## amorphous SiO2 with 4.1 OH per nm², loss peak (mostly the O-H stretch of hydrogen-bonded OH bonded to Si; the higher in wavenumber of 2 such) in the infrared difference spectrum (after less before, reacting groups only, field normal to the surface, 20 cm-1 line width) of the step O-H* + O-SiMe2(NMe2)* → (O)2SiMe2* + HNMe2 (earlier: SiMe2(NMe2)2 binds at O-H and loses NMe2 as HNMe2), 1.5 nm² cell
r2SCAN+rVV10 results
remark: such values missed their lab check in r2SCAN+rVV10; one small patch, and a learned potential made the glass; the product may have lower forms
harmonic frequency ω: 3674 cm-1

## Si(110) surface with all other sites capped by H, band of the bend of SiH bonded to three Si (the higher in wavenumber of 2 such; 2 modes per cell) at the reacting site after the step Si2H6(g) → SiH3* + SiH3* (at two bonded surface atoms (bare Ge and bare Ge)), 1.3 nm² cell
r2SCAN+rVV10 results
remark: the product may have lower forms
intensity-weighted mean harmonic frequency: 654 cm-1
harmonic freq. (deuterated, H → D): 481 cm-1